When SnTaNbTe6 (space group #8) is calculated with r²SCAN+rVV10, the volume is 29 Å³/atom.
We ran optPBE-vdW on yttrium disilicate (space group #227) (remark: doubtful: it includes the strain energy of another functional's geometry) and found that its formation energy is -3.3 eV/atom.
When Ta2Nb2C5 (space group Cm) (+2.4% biaxial strain in the (001) plane, other dimensions held) is calculated with TM, the density of states within about 0.2 eV of the Fermi level is 0.385 states/eV per atom.
When Sc2In2GaN5 (space group #166) is calculated with r2SCAN, the bulk modulus is 205 GPa.
We ran rSCAN on MgTaRuAu (space group #216) and found that its volume is 16 Å³/atom.
When Mg2Nb2O7 (space group #12) is calculated with HSE06+BSE, the median energy of the optical transitions is 8.494 eV.
We ran PBEsol on NaBa2O6Br (space group #225) and found that its shear modulus (Hill average) is 52.21 GPa, its Young's modulus (Hill average) is 131.3 GPa, its elastic constant C11 is 163.1 GPa, its elastic constant C12 is 53.99 GPa and its elastic constant C44 is 50.72 GPa.
We ran PBEsol on Li3MgPd4Zn4 (space group #8) and found that its density of states within about 0.4 eV of the Fermi level is 0.261 states/eV per atom.